Calculated properties

clean TiN(100), surface Ti atom (bonded to 5 N and H; 0.1 Å below the adsorbate-free surface's top heavy atom; one of 2 alike) beside intact adsorbed SiH2, at a coverage of 0.86/nm² by r2SCAN ΔSCF on r2SCAN+rVV10 geometries (remark: its lab check passed, but had no case like this) => Ti 2p3/2 core-level shift with respect to the substrate line 0.06 eV, Ti 2p3/2 CLS in the initial-state approximation, relative to the substrate peak 0.13 eV, ΔBE_final(Ti 2p3/2) vs. substrate peak -0.07 eV